At the r²SCAN level, a (001)-oriented surface of tetragonal IrZrNd (#129) shows a γ_surf of 1.07 J/m2.

At the r2SCAN+rVV10 level, a (211)-oriented surface of tetragonal MoGa2O6 (#136) shows a γ_surf of 1.00 J/m2.

According to r²SCAN, a (10-1)-oriented surface of monoclinic ZnAgLi3 (#11) has a γ_surf of 0.59 J/m2.

According to r²SCAN, a (11-20)-oriented surface of hexagonal Th5CSb3 (#193) has a γ_surf of 1.06 J/m2.

According to r²SCAN, a (103)-oriented surface of tetragonal InCu2BS4 (#121) has a γ_surf of 0.53 J/m2.

According to r²SCAN, a (20-21)-oriented surface of trigonal Zr2N2S (#164) has a γ_surf of 1.27 J/m2.

According to r²SCAN, a (114)-oriented surface of paramelaconite (Cu4O3) (remark: may be polar) has a γ_surf of 1.14 J/m2.

At the r²SCAN level, the (11-3) surface of Sr2YSbO6 (P21/c) shows a γ_surf of 1.35 J/m2.